DFT results

AM05 gives Li2CN2 (I4/mmm, no. 139) a conduction-band effective mass of 0.76 m_0.
PBEsol gives Al7PAs6 (R3m, no. 160) ((0001) biaxial strain, ε_∥ = +2%, ε_⊥ = 0) a conduction-band effective mass of 0.33 m_0.
HSE06 gives the potassium iron fluoride KFeF6 (R-3, no. 148) (same cell size and shape as KOsF6) (remark: doubtful) a conduction-band effective mass of 3.44 m_0.
HSE06 gives the silver aluminum sulfide AgAlS2 (Pna21, no. 33) (-1.5% uniaxial strain parallel to [001]) a conduction-band effective mass of 0.24 m_0.
LAK predicts that SnCd3SeTe3 (R3m) has a conduction-band effective mass of 0.16 m_0.
optB88-vdW gives C10H18Br2N4S2Sn (P-1, no. 2) (-2.4% uniaxial strain parallel to [010]) (remark: doubtful: the cells may differ in a second way, such as a distortion that only some of them made, so their differences needn't come from the stated change) a conduction-band effective mass of 3.17 m_0.
LAK gives Ga2Al3PAs4 (Imm2, no. 44) a conduction-band effective mass of 0.24 m_0.
optB88-vdW gives Ge2H12B2N2 (P21/c, no. 14) a conduction-band effective mass of 0.77 m_0.
r2SCAN gives Be2Zn3Se3Te2 (Cm, no. 8) a conduction-band effective mass of 0.17 m_0.
r²SCAN+D3(BJ) predicts that C10H6As4Te4 (Fmmm, no. 69) has a conduction-band effective mass of 0.73 m_0.
PBEsol predicts that Li2BaSiO4 (I-42m) has a conduction-band effective mass of 0.49 m_0.
mBJ gives the magnesium mercury zinc sulfide Mg2Hg3ZnS6 (P3m1, no. 156) (under 1 GPa) a conduction-band effective mass of 0.24 m_0.
HSE06 gives the rubidium potassium copper phosphide RbK2Cu3P2 (R-3m, no. 166) (+2.25% uniaxial strain parallel to [11-20]) (remark: doubtful) a conduction-band effective mass of 0.41 m_0.
rVV10 gives the magnesium tin oxide MgSn3O4 (I4mm, no. 107) (same cell size and shape as CdSn3O4) a conduction-band effective mass of 0.35 m_0.
PBEsol predicts that Ca2Ag2Bi2Se3S3 (Pm) (on the lattice of Sr2Ag2Bi2Se3S3) has a conduction-band effective mass of 0.28 m_0.
r2SCAN predicts that the zirconium titanium oxide ZrTiO4 (P2/c, no. 13) ((010)-plane biaxial strain: -2%) has a conduction-band effective mass of 2.21 m_0.
optB88-vdW predicts that ScHI2 (R3m, no. 160) has a conduction-band effective mass of 1.09 m_0.
PBEsol predicts that Mg4Zn2Se5Te (P3m1, no. 156) has a conduction-band effective mass of 0.15 m_0.
rev-vdW-DF2 predicts that HgTl2PbBr4 (C2/m) has a conduction-band effective mass of 0.33 m_0.
HSE06 gives the cesium scandium iodide Cs2ScI5 (P4/mmm, no. 123) (remark: doubtful) a conduction-band effective mass of 2.33 m_0.
r²SCAN+D4 predicts that C14H12N2O4 (P-1) (remark: doubtful) has a conduction-band effective mass of 3.04 m_0.
MS2 predicts that the sodium lithium scandium sulfide NaLiSc2S4 (P3m1, no. 156) ((0001)-plane biaxial strain: -3%) has a conduction-band effective mass of 0.74 m_0.
rVV10 gives C6H2F4O2 (P21/c, no. 14) (under 2 GPa) a conduction-band effective mass of 0.60 m_0.
r²SCAN+rVV10 predicts that Pb2GeCl6 (C2/m, no. 12) (same cell size and shape as Pb2GeBr6) has a conduction-band effective mass of 0.74 m_0.
r2SCAN gives wurtz-kesterite Li2ZnSnS4 a conduction-band effective mass of 0.44 m_0.
PBEsol predicts that Al6N5Sb (R3) has a conduction-band effective mass of 0.21 m_0.
PBEsol predicts that thortveitite-type In2Si2O7 ((010)-plane biaxial strain: -4.5%) has a conduction-band effective mass of 0.36 m_0.
SOGGA gives Sr2SiGeH12 (R-3m, no. 166) ((0001)-plane biaxial strain: +1.2%) a conduction-band effective mass of 0.29 m_0.
r2SCAN predicts that C9H9ClO3 (P21, no. 4) (under 2 GPa) (remark: doubtful) has a conduction-band effective mass of 4.58 m_0.
rSCAN gives Al6N5As (R3, no. 146) ((0001)-plane biaxial strain: +0.5%) a conduction-band effective mass of 0.26 m_0.
LDA predicts that KAuCl4 (C2/c) (on the lattice of RbAuCl4) (remark: doubtful) has a conduction-band effective mass of 4.84 m_0.
PBEsol gives YAl2N3 (Amm2) a conduction-band effective mass of 0.21 m_0.